Simulation summary

## bare zinc-blende ZnS(110), surface Zn atom (bonded to 3 S, and to Cl of the adsorbate; 2.2 Å below the adsorbate-free surface's top heavy atom) beside reacted SiCl4 (split into Cl3Si (on S and Zn) and Cl (on Zn)), coverage 0.82 per nm²
HSE06 ΔSCF on r²SCAN+rVV10 geometries results
remark: its lab check passed, but had no case like this; its calibration, in a metal, may not carry over; other products may be lower
EB(Zn 2p3/2) (adsorbate-free surface E_vac = 0, calibrated to one experimental line): 1027.66 eV

## hydroxyl-covered anatase TiO2(001) with a terminal OH density of 4.7 × 10¹⁴ cm⁻², O atom (in CH3O; bonded to C, and to Ti of the surface; accepting an H bond from O) of the adsorbed product of the step OH* + MeOH → OMe* + H2O, at a coverage of 0.78/nm²
r²SCAN on r²SCAN+rVV10 geometries results
remark: the real surface's full reconstruction is left out; the product may have lower forms
ground-state QTAIM charge of O: -1.13 e
final-state partial charge on O from Bader analysis, including the charge of the core hole: -0.69 e
gain in QTAIM electron population of the adsorbate due to the core hole (exaggerates the charge transfer): 0.38

## interstitial H in amorphous In2O3 (in cells of 150 atoms), charge -1, as a hydroxyl whose O is bonded to In at 2.30 Å, In at 2.35 Å, In at 2.36 Å, with the next O 2.27 Å from H
DFT (r2SCAN) results
remark: a learned potential made the glass; this method's wavenumbers just missed their lab check
harmonic ν(O-H): 3602 cm^-1
O–H bond distance: 0.973 angstrom
net Bader charge of H: 0.58 e

## hydroxylated monoclinic HfO2(-111) slab carrying 2.3 bridging and 2.3 terminal OH groups per square nanometer, band of the O-H stretch of OH bonded to Hf (one mode per cell) at the reacting site before the step O-H* + ZrCl4 → O-ZrCl3* + HCl, A_cell = 1.3 nm²
rev-vdW-DF2 results
remark: such values missed their lab check in r2SCAN+rVV10
band position (harmonic approximation): 3684 cm^-1

## SiBrI adsorbed on Si-terminated ZrSi2(021) (axes c < a < b)
rev-vdW-DF2 results
remark: this method missed its lab check
formation energy relative to HBr(g), SiH4(g), HI(g) and H2(g): -2.62 eV

## interstitial Ga in amorphous TaC, relaxed from the largest voids, site-averaged
RPBE on r²SCAN geometries results
remark: not checked against measurements; a learned potential made the glass; the glass settled further at some sites; an estimate, as the glass settled further at some sites
dissolution energy relative to bulk Ga: 0.54 eV

## reaction AlH3(N(CH3)3)* → AlH2(N(CH3)3)* + H* on Al-terminated Al3Ta(110) precovered with 7.2 Br per nm², lateral cell area: 1.4 nm²
RPBE//rev-vdW-DF2 results
remark: the layer has a lower arrangement that the search missed; the surface itself rearranges; may include a further rebuilding of the surface; it binds differently on the clean surface; the clean surface's value is doubtful
transition-state destabilisation relative to the clean surface, both energies referenced to the gas (positive = less stable): 1.84 eV

## Al 4-mer on clean Si(100) reconstructed p(2×2) with buckled dimers, lowest-energy isomer identified, without surface reaction
HSE06+D3(BJ)//r²SCAN+rVV10 results
remark: the same calculation in r2SCAN+rVV10 missed its lab check
Eb = [n E_adatom/slab − E_cluster/slab − (n − 1) E_slab]/n: 0.55 eV
fragmentation energy, N → 2 + 2 atoms, both fragments adsorbed: -0.46 eV

## Si2H6* → SiH3SiH2* + H* on Rh(111) with 2.5 Me-amd per nm², 1.57 nm² cell, Me-amd: N,N'-dimethylacetamidinate
r²SCAN+rVV10//rev-vdW-DF2 results
remark: the same calculation in rev-vdW-DF2 missed its lab check on clean surfaces' barriers; the saddle has no imaginary mode on a rigid slab; the saddle is mainly another motion than the bond's breaking; the slab's lower magnetic state isn't used; further bonds break past the saddle
transition-state energy relative to the gas-phase reactant: -0.14 eV

## InAlP2 (P-4m2), interstitial Mo
DD-RSH-CAM results
remark: a lower state may be missing; less sure for a partly filled d or f shell; this method missed its lab check
(1+/2+) thermodynamic transition level above the valence band edge: 0.75 eV
(1+/2+) thermodynamic transition level below the conduction band edge: 1.62 eV
(0/1+) thermodynamic transition level above the valence band edge: 1.31 eV
(0/1+) thermodynamic transition level below the conduction band edge: 1.07 eV

## unsupported ML h-BN, one impact of a neutral 50 eV Ar atom, incident at 30° from the normal, on a line that passes 1.61 Å from B at the top and 0.39 Å from N at the top, slab at 0 K
r²SCAN molecular dynamics results
remark: not checked against measurements; one trajectory, not a mean
N_broken, slab bonds still broken between remaining atoms after relaxing: 0.00

## OH-terminated α-cristobalite SiO2(101) with 4.9 OH nm⁻² as single silanols, reaction O-Sn(NMe2)2(OH)* + H2O → O-Sn(NMe2)(OH)2* + HNMe2 (co-reactant's ligand exchange; following O-H* + Sn(NMe2)4 → O-Sn(NMe2)3* + HNMe2 and then O-Sn(NMe2)3* + H2O → O-Sn(NMe2)2(OH)* + HNMe2; the grafted Sn is bonded to one O of the surface), lateral cell size 1.63 nm²
HSE06-D3(BJ)//r²SCAN+rVV10 results
calculated thin-slab Eg including surface states prior to reaction: 4.64 eV
vacuum-aligned highest occupied eigenvalue of the initial slab: -6.27 eV
energy of the slab's lowest unoccupied state relative to the vacuum level before reaction: -1.64 eV
calculated electronic gap of the thin slab model with its surface states in the TS structure: 4.17 eV
calculated E_LUMO − E_HOMO of the thin slab after the step (surface states counted, any volatile product removed): 4.51 eV
energy of the slab's highest occupied state with respect to vacuum after reaction and desorption of any gaseous byproduct: -6.60 eV